DFT results

amorphous SiO2 with 1.4 free OH per nm², reaction Si* + 2 In(CH3)3(g) → [2 In in Si's place, with 2 CH3 adsorbed]* + Si(CH3)4(g) at a top Si atom (originally bonded to 4 O), 1.45 nm² cell | rev-vdW-DF2//r2SCAN+rVV10 (remark: not checked against measurements; a state may be metastable; another Si also takes a fifth neighbour, which the equation doesn't show; one patch of a glass that a learned potential made; the site is in a strained three-membered ring; the surface is metastable, as it has a lower form) | reaction energy of the conversion: -1.70 eV
bare bixbyite Y2O3(111), reaction Y* + GaCl3(g) → [1 Ga in Y's place]* + YCl3(g) at a top Y atom (originally bonded to 5 O), 1.94 nm² cell | r2SCAN+rVV10 (remark: not checked against measurements) | reaction energy of the conversion: 1.66 eV
bare bixbyite Sc2O3(111), reaction Sc* + TaCl5(g) → [1 Ta in Sc's place, with 2 Cl adsorbed]* + ScCl3(g) at a top Sc atom (originally bonded to 5 O), 1.67 nm² cell | ωB97M-V//r2SCAN+rVV10 (remark: not checked against measurements) | reaction energy of the conversion: -3.79 eV